At the HISS level, a Si dangling bond (backed by three O) with Al in place of the Si near the interface of SiO2 on Si(001) (3.1 Å into the amorphous SiO2 from interface 1) (remark: one site in one model; a hybrid's energy for a metal is a doubtful reference; not checked against measurements) shows a passivation reaction energy (negative if exothermic) exchanging atoms with fcc Al and Si (Fermi level at mid-gap of Si) of -1.78 eV.